Computed values

* PdK4As2 (R-3m), (11-20) face, d_slab = 8.3 Å: DFT-r2SCAN surface energy 0.33 J/m2